First-principles data

1. the reaction CH3NH* → CH3N* + H* on Al-terminated Al3Ta(110): rev-vdW-DF2 (remark: this method missed its lab check) barrier height from the adsorbed reactant to the transition state 1.41 eV